Simulation summary

compound, space group, theory, result
LiAgGeO₃, "Pmm2, orthorhombic", MACE-MPA-0 (machine-learned potential), volume 13.8 Å³ per atom
RuCuAl4, P4/mmm, DFT (PBEsol), lattice constant a 4.265 Å; lattice constant c 5.396 Å; density 4.610 g/cm³; mean distance to the nearest neighbour 2.518 Å; shortest distance from Ru to its first shell of neighbours 2.515 Å; longest distance from Ru to its first shell of neighbours 2.698 Å